Al₈C₃N₄ (R-3m), point defect Si_Al (next to 3 C), 3.12% Si / DFT (PBEsol) / density of states within about 0.4 eV of the Fermi energy: 0.058 states/eV per atom
ordered Ba₀.₅Ca₀.₅O (Pnma), (010) surface plane, 5.5 Å film / hybrid DFT (HSE06) / ionization potential: 3.3 eV